Computed values

TlLiFr2F6 (Fm-3m) by DFT-r2SCAN -> field gradient Vzz (Fr) 0.00 ×10²¹ V/m², field gradient Vzz (Li) 0.00 ×10²¹ V/m², field gradient Vzz (Tl) 0.00 ×10²¹ V/m², field gradient Vzz (F) 11.2 ×10²¹ V/m², field gradient's asymmetry (F) 0.00
tetragonal AlPt3 (P4/mbm) by DFT-r2SCAN -> field gradient Vzz (Al) -1.09 ×10²¹ V/m², field gradient's asymmetry (Al) 0.92, quadrupole coupling size (Al) 3.85 MHz, highest NQR line (Al) 1.03 MHz
MgLiRbPo2 (I-4m2) by r²SCAN+rVV10 -> field gradient Vzz (Rb) -0.128 ×10²¹ V/m², field gradient's asymmetry (Rb) 0.00, quadrupole coupling size (Rb) 0.412 MHz, highest NQR line (Rb) 0.206 MHz, field gradient Vzz (Li) -0.012 ×10²¹ V/m², field gradient's asymmetry (Li) 0.00
ordered In0.5Al0.5 (P21/m) by DFT-r2SCAN -> field gradient Vzz (In) -1.10 ×10²¹ V/m², field gradient's asymmetry (In) 0.33, quadrupole coupling size (In) 20.5 MHz, highest NQR line (In) 3.39 MHz, field gradient Vzz (Al) 0.20 ×10²¹ V/m², field gradient's asymmetry (Al) 0.98
BiLaSrBaO6 (Pc) by DFT-r2SCAN -> field gradient Vzz (Ba) -10.5 ×10²¹ V/m², field gradient's asymmetry (Ba) 0.45, quadrupole coupling size (Ba) 60.0 MHz, highest NQR line (Ba) 31.0 MHz, field gradient Vzz (Sr) -2.68 ×10²¹ V/m², field gradient's asymmetry (Sr) 0.90
LiCsAs (C2/m) by r²SCAN+rVV10 -> field gradient Vzz (Cs) -5.26 ×10²¹ V/m², field gradient's asymmetry (Cs) 0.74, quadrupole coupling size (Cs) 0.436 MHz, highest NQR line (Cs) 0.088 MHz, field gradient Vzz (Li) 0.20 ×10²¹ V/m², field gradient's asymmetry (Li) 0.03
Ni9YSr2 (R-3m) by DFT-r2SCAN -> field gradient Vzz (Sr) -2.58 ×10²¹ V/m², field gradient's asymmetry (Sr) 0.00, quadrupole coupling size (Sr) 19.1 MHz, highest NQR line (Sr) 3.18 MHz, field gradient Vzz (Y) 8.43 ×10²¹ V/m², field gradient's asymmetry (Y) 0.00
C12H30CdI10N6O6 (P-1) by r²SCAN+rVV10 -> field gradient Vzz (Cd) 2.09 ×10²¹ V/m², field gradient's asymmetry (Cd) 0.77